Computed values

| Crystal | System | Theory | Remark | Result |
|---|---|---|---|---|
| the aqueous equilibrium [TaO(OH)3(H2O)2] + C6H8O7 ⇌ [Ta(C6H6O7)(OH)3(H2O)] + 2 H2O | ligand, in any protonation state: citrate | ωB97M-V/C-PCM//B3LYP-D4 with no outer waters | not checked against measurements, and ωB97M-V/SMD's mean absolute error on binding constants is 8.1 log units | log Keq at 25 °C 13.1 |
| aqueous-phase ligand exchange between [Ge(OH)4] and C3H6O3 yielding [Ge(C3H4O3)(OH)2(H2O)] + H2O | ligand, in any protonation state: L-lactate | ωB97M-V/SMD//B3LYP-D4 with 12 explicit outer waters plus a DLPNO-CCSD(T) correction found without them | not checked against measurements, and ωB97M-V/SMD's mean absolute error on binding constants is 1.8 log units | log Keq at 25 °C 4.2 |
| aqueous equilibrium [MoO3(OH)]⁻ + C3H4O4 ⇌ [MoO2(C3H2O4)(OH)(H2O)]⁻ | ligand, in any protonation state: malonate | ωB97M-V/SMD//B3LYP-D4 with 12 explicit outer waters | not checked against measurements, and ωB97M-V/SMD's mean absolute error on binding constants is 1.8 log units | log Keq at 25 °C 2.7; standard Gibbs free energy of reaction at 25 °C -15.2 kJ mol⁻¹ |
| the aqueous equilibrium [TiO(C3H2O4)(H2O)3] + C3H4O4 ⇌ [Ti(C3H3O4)2(OH)2(H2O)] + H2O | ligand, in any protonation state: malonate | PBE0-D3(BJ)/SMD//B3LYP-D4 with 12 explicit outer waters | not checked against measurements, and ωB97M-V/SMD's mean absolute error on binding constants is 1.8 log units | log Keq at 25 °C 0.2 |
| conversion of aqueous [PtCl2(OH)4]²⁻ to [PtCl3(OH)3]²⁻ and H2O by H⁺ and Cl⁻ ions | - | r²SCAN-D4/SMD//B3LYP-D4 with 12 explicit outer waters | not checked against measurements, and ωB97M-V/SMD's mean absolute error on binding constants is 1.8 log units | log Keq at 25 °C 4.1 |
| aqueous-phase ligand exchange between [MoOF4(H2O)] and HF yielding [MoOF4(HF)] + H2O | - | DLPNO-CCSD(T)/CBS//B3LYP-D4 plus ωB97M-V/SMD solvation with no outer waters | not checked against measurements, and ωB97M-V/SMD's mean absolute error on binding constants is 8.1 log units | log Keq at 25 °C -7.4 |
| 1:1 reaction of aqueous [MoO4]²⁻ with dissolved C3H4O4 yielding [MoO3(C3H2O4)(H2O)]²⁻ | ligand, in any protonation state: malonate | r²SCAN-D4/SMD//B3LYP-D4 with no outer waters | not checked against measurements, and ωB97M-V/SMD's mean absolute error on binding constants is 8.1 log units | log Keq at 25 °C 5.6 |
| aqueous equilibrium [WO3(OH)]⁻ + C2H5NO2 ⇌ [WO2(C2H4NO2)(OH)2]⁻ | ligand, in any protonation state: glycinate | PBE0-D3(BJ)/SMD//B3LYP-D4 with 12 explicit outer waters | not checked against measurements, and ωB97M-V/SMD's mean absolute error on binding constants is 1.8 log units | log Keq at 25 °C 0.4 |
| the aqueous equilibrium [SiF2(OH)3]⁻ + HF ⇌ [SiF3(OH)2]⁻ + H2O | - | ωB97M-V/SMD//B3LYP-D4 with no outer waters | not checked against measurements, and ωB97M-V/SMD's mean absolute error on binding constants is 8.1 log units | log Keq at 25 °C 7.9; standard Gibbs free energy of reaction at 25 °C -45.0 kJ mol⁻¹ |
| aqueous-phase ligand exchange between [MoO(O2)2(H2O)2] and H2O2 yielding [MoO(H2O2)(O2)2(H2O)] + H2O | ligand, in any protonation state: peroxide | r²SCAN-D4/SMD//B3LYP-D4 with no outer waters | not checked against measurements, and ωB97M-V/SMD's mean absolute error on binding constants is 8.1 log units | log Keq at 25 °C -2.8 |
| binding of neutral C6H8O7 to [Hf(OH)4(H2O)2] in water yielding [Hf(C6H5O7)(OH)(H2O)3] and 2 H2O | ligand, in any protonation state: citrate | PBE0-D3(BJ)/SMD//B3LYP-D4 with 12 explicit outer waters | not checked against measurements, and ωB97M-V/SMD's mean absolute error on binding constants is 1.8 log units | log Keq at 25 °C 15.5 |
| reaction [CrO2(O2)(OH)]⁻ + H2O2 ⇌ [CrO(O2)2(OH)]⁻ + H2O in aqueous solution | ligand, in any protonation state: peroxide | r²SCAN-D4/SMD//B3LYP-D4 with no outer waters | not checked against measurements, and ωB97M-V/SMD's mean absolute error on binding constants is 8.1 log units | log Keq at 25 °C 4.0 |